Computed values

SevenNet-l3i5 (machine-learned potential) run on cubic LiRuNiGa in F4̄3m finished: atomic volume = 12.6 Å³ per atom